DFT results

When orthorhombic LaNiB in Cmce, No. 64 is calculated with DFT-r2SCAN, the density is 6.83 g/cc, the ΔE vs. competing phases is 16 meV/atom, the cohesive energy of the solid is 5.34 eV per atom and the DOS at the Fermi level is 0.72 per eV per atom.
When orthorhombic Y2GaP in Cmcm, No. 63 is calculated with DFT-r2SCAN, the enthalpy of formation is -1.31 eV per atom.
When Sr3Al3TaSi2O14 in P321 is calculated with DFT-r2SCAN, the density is 4.55 g/cc, the ΔE vs. competing phases is -12 meV/atom and the cohesive energy of the solid is 6.49 eV per atom.
When trigonal As9F in P-3, No. 147 is calculated with r2SCAN+rVV10, the total magnetic moment per atom is 0.00 μB/atom.